[rev-vdW-DF2] clean Ir(111), band of the skeletal bend at CH bonded to two C and Ir (mixed with the rock of CH3 bonded to Pt; skeletal bend at Pt bonded to four C and three Ir; the higher in wavenumber of 2 such; one mode per cell) at the reacting site after the step Pt(MeCp)Me3 → Pt(MeCp)Me2* + Me*, in-plane cell area of 1.0 nm² (remark: such values missed their lab check in r2SCAN+rVV10; other bonds also changed, which the equation doesn't show; the product may have lower forms): harmonic vibrational wavenumber ν̃ = 776 cm⁻¹
[ωB97M-V/SMD//B3LYP-D4] Si(OH)2F-CH2SiH3 Si-C bond oxidation by aqueous H2SO5, cluster model of SiC or SiCO, stepwise oxidation mechanism, with 3 additional explicit waters, etchant as a preformed complex at 1 M (remark: this method missed its lab check; probably too high, as this functional overestimates saddles with a long O-O bond): gas-phase electronic component of the free-energy barrier at 25 °C = 61.8 kJ/mol, implicit solvation term in ΔG‡ (25 °C) = 19.7 kJ/mol, ZPE contribution to ΔG‡ at 25 °C = 0.3 kJ/mol, thermal enthalpy term ΔH‡_therm of the Gibbs energy of activation at 25 °C = -3.9 kJ/mol, entropic component of the activation free energy (−TΔS, 25 °C) = 63.1 kJ/mol
[LAK on r2SCAN geometries] amorphous In-Ga oxide (In:Ga = 2:1), O atom (bonded to 2 In and 1 Ga; 3.09 Å from the defect) at interstitial H (charge -1; as H on metal; nearest metals In at 1.8 Å, In at 2.0 Å, In at 3.0 Å, In at 3.4 Å and Ga at 3.5 Å) (remark: such values missed their lab check; a learned potential made the glass; usually not the lowest form at this charge; includes a lasting rearrangement of the glass): C_Q (e²qQ/h) of ¹⁷O = 4.95 MHz
[r2SCAN+rVV10] single Cl atom on a pristine freestanding 1H-WSe2 monolayer, activated complex for permeation (remark: bonds of the sheet break open; new bonds form within the sheet; within the noise): 3rd highest harmonic normal-mode frequency of the guest with all host atoms frozen = 67 cm⁻¹
[PBEsol ΔSCF on r2SCAN geometries] monoclinic zirconium(IV) oxide in No. 14, (Al_Zr + Sr_Zr) complex, charge -3, atom: Al with 6 O at 1.81 to 2.17 Å, part of the defect (remark: such values missed their lab check, which had only other elements): Al 2p core-level shift with respect to Al_Zr in the -1 charge state = -0.61 eV
[GGA-PBEsol] Pt in Fm-3m, Fe on Pt's site at the 1/2⟨110⟩ 60° dislocation, Burgers vector 1/2⟨110⟩, line along ⟨110⟩, glide plane (111), one defect per 8.3 Å of line: Fe nearest-neighbour distance at the dislocation core = 2.66 Å, Loewdin partial charge of the iron atom at the dislocation core = 0.62 e, Hirshfeld moment on the Fe atom at the dislocation core = 3.17 μB, separation between the most favourable binding site and the centre of the dislocation core = 5.3 Å, Voronoi excess volume of its most favourable core site before segregation = -1.1 %
[HSE] wurtzite-type GaN with chromium substituted on 8.33% of the cation sites, fully relaxed Ga44Cr4N48 supercell, one special quasi-random structure (remark: this method missed its lab check): computed bandgap (counting any defect levels) = 1.87 eV
[r2SCAN+rVV10] ZnF2(110), ligand transfer F* + BBr3 → Br* + BFBr2, which hands Br to a top Zn atom (originally bonded to 5 F), 1.65 nm² cell (remark: the product has a lower form): zero-point energy correction to the reaction energy, from separated reactants to separated products = 0.02 eV
[r²SCAN] additional calcium atom in the amorphous HfO2 matrix, Fermi level at the middle of the band gap (remark: not checked against measurements; a learned potential made the glass): energetically favored charge state = 2 e
[DD-r2SCAN] alpha-aluminum(III) oxide, (Ga_Al + H_i) complex, total spin moment of 0 μB in the +1 charge state and 1 μB in the 0 charge state, with a metastable structure in the +1 charge state (remark: one charge is never the lowest (negative U); other motions may carry the capture; one vibration describes it poorly; from an extrapolated curve; such barriers missed their lab check, and real ones can be far lower): activation barrier for capture of a hole at charge 0, Marcus model = 0.36 eV
[r2SCAN+rVV10] α-cristobalite SiO2(101) surface with 4.9 single silanol groups per nm², band of the bend of OH bonded to Si (mixed with the Si-O stretch of OH bonded to Si; motion of the slab's own bonds; one mode per cell) at the reacting site before the step O-H* + Hf(MeCp)2Me(OMe) → O-Hf(MeCp)Me(OMe)* + MeCpH, in-plane cell area of 1.6 nm²: assigned motion's contribution to the vibrational band = 61 %
[RPBE//rev-vdW-DF2] SiF3 adsorbed on Co/Si-terminated CoSi2(110) (remark: the same calculation in rev-vdW-DF2 missed its lab check): E_form (ref. HF(g), SiH4(g), H2(g)) = -3.76 eV